Calculated properties

[rev-vdW-DF2] adsorbate layer of N(CH3)2 on Si-terminated C54-type TiSi2(111), surface cell area 1.36 nm² (remark: not checked against measurements; the surface itself rearranges; may be far too high, as forms that rebuild the surface were set aside): adlayer energy of formation normalized per adsorbate, 6.6 adsorbates per nm², reference gases CH4, NH3 and H2 = 1.78 eV, adlayer energy of formation normalized per adsorbate, 7.3 adsorbates per nm², reference gases CH4, NH3 and H2 = 1.98 eV, adlayer energy of formation normalized per adsorbate, 8.1 adsorbates per nm², reference gases CH4, NH3 and H2 = 2.35 eV, adlayer energy of formation normalized per adsorbate, 8.8 adsorbates per nm², reference gases CH4, NH3 and H2 = 2.90 eV
[rev-vdW-DF2] an adlayer of SiH3 on Ni/Si-terminated NiSi(111), 1.16 nm² cell (remark: not checked against measurements): adlayer formation energy per adsorbate at 6.9/nm², with gaseous SiH4 and H2 as reference states = -0.47 eV, adlayer formation energy per adsorbate at 7.8/nm², with gaseous SiH4 and H2 as reference states = -0.38 eV, adlayer formation energy per adsorbate at 8.6/nm², with gaseous SiH4 and H2 as reference states = -0.17 eV, adlayer formation energy per adsorbate at 10.4/nm², with gaseous SiH4 and H2 as reference states = 0.27 eV
[r2SCAN+rVV10//rev-vdW-DF2] an adlayer of atomic I on Al/Ni-terminated NiAl(110), 0.94 nm² cell (remark: not checked against measurements): E_f per adsorbate at 1.1 nm⁻² (average, referenced to I2(g)) = -1.85 eV, E_f per adsorbate at 2.1 nm⁻² (average, referenced to I2(g)) = -1.87 eV, E_f per adsorbate at 3.2 nm⁻² (average, referenced to I2(g)) = -1.88 eV, E_f per adsorbate at 4.3 nm⁻² (average, referenced to I2(g)) = -1.89 eV, E_f per adsorbate at 5.3 nm⁻² (average, referenced to I2(g)) = -1.78 eV, E_f per adsorbate at 6.4 nm⁻² (average, referenced to I2(g)) = -1.74 eV
[optB88-vdW//rev-vdW-DF2] F/TaSi2(10-12) adlayer system with atomic F on the Si termination, surface cell area 1.53 nm² (remark: not checked against measurements; the surface itself rearranges; lies above a mixture of thinner and denser layers in rev-vdW-DF2): E_f per adsorbate at 7.9 nm⁻² (average, referenced to F2(g)) = -3.96 eV
[optB88-vdW//rev-vdW-DF2] CHC overlayer on Ru(0001), surface cell area 1.02 nm²: adlayer formation energy per adsorbate at 1.0/nm², with gaseous CH4 and H2 as reference states = 1.96 eV, adlayer formation energy per adsorbate at 2.9/nm², with gaseous CH4 and H2 as reference states = 2.03 eV, adlayer formation energy per adsorbate at 3.9/nm², with gaseous CH4 and H2 as reference states = 2.09 eV, adlayer formation energy per adsorbate at 4.9/nm², with gaseous CH4 and H2 as reference states = 2.25 eV, adlayer formation energy per adsorbate at 5.9/nm², with gaseous CH4 and H2 as reference states = 2.35 eV, adlayer formation energy per adsorbate at 6.9/nm², with gaseous CH4 and H2 as reference states = 2.49 eV
[rev-vdW-DF2] NH/PtSi(011), Si-terminated (axes b < a < c), surface cell area 1.58 nm² (remark: not checked against measurements; the surface itself rearranges; lies above a mixture of thinner and denser layers in rev-vdW-DF2): adlayer formation energy per adsorbate at 5.1/nm², with gaseous NH3 and H2 as reference states = 0.29 eV, adlayer formation energy per adsorbate at 10.8/nm², with gaseous NH3 and H2 as reference states = 0.48 eV
[optB88-vdW//rev-vdW-DF2] overlayer of CH on the Mo/N-terminated (001) surface of β-Mo2N, surface cell area 1.08 nm² (remark: not checked against measurements; the surface itself rearranges): adlayer formation energy per adsorbate at 6.5/nm², with gaseous CH4 and H2 as reference states = 0.87 eV, adlayer formation energy per adsorbate at 7.4/nm², with gaseous CH4 and H2 as reference states = 1.06 eV, adlayer formation energy per adsorbate at 11.1/nm², with gaseous CH4 and H2 as reference states = 1.52 eV, adlayer formation energy per adsorbate at 13.0/nm², with gaseous CH4 and H2 as reference states = 1.70 eV
[RPBE//rev-vdW-DF2] Al-terminated Ni2Al3(10-11) with additional Al adatoms on top, surface cell area 1.21 nm² (remark: not checked against measurements): average formation energy per adsorbed species at 0.8 per square nanometre, referred to solid aluminum = -0.10 eV, average formation energy per adsorbed species at 2.5 per square nanometre, referred to solid aluminum = -0.18 eV, average formation energy per adsorbed species at 4.1 per square nanometre, referred to solid aluminum = -0.12 eV
[optB88-vdW//rev-vdW-DF2] N/ScSi(010) (adatom layer, Sc/Si-terminated surface, c < a < b), surface cell area 1.16 nm² (remark: not checked against measurements; lies above a mixture of thinner and denser layers in rev-vdW-DF2): E_f per adsorbate at 3.4 nm⁻² (average, referenced to N2(g)) = -1.25 eV, E_f per adsorbate at 5.2 nm⁻² (average, referenced to N2(g)) = -1.22 eV
[rev-vdW-DF2] an adlayer of SiCl on Ru/Si-terminated CsCl-type RuSi(110), 0.97 nm² cell (remark: not checked against measurements; the surface itself rearranges): adlayer energy of formation normalized per adsorbate, 12.3 adsorbates per nm², reference gases SiH4, HCl and H2 = -0.58 eV
[optB88-vdW//rev-vdW-DF2] an adlayer of CH3C on N-terminated ε-TaN(10-11), 1.12 nm² cell (remark: not checked against measurements; the surface itself rearranges; lies above a mixture of thinner and denser layers in rev-vdW-DF2): adlayer formation energy per adsorbate at 8.0/nm², with gaseous CH4 and H2 as reference states = 2.03 eV
[rev-vdW-DF2] an adlayer of SiH on Si-terminated hexagonal MoSi2(10-11), 1.07 nm² cell (remark: not checked against measurements): adlayer formation energy per adsorbate at 13.1/nm², with gaseous SiH4 and H2 as reference states = -0.18 eV, adlayer formation energy per adsorbate at 14.1/nm², with gaseous SiH4 and H2 as reference states = -0.09 eV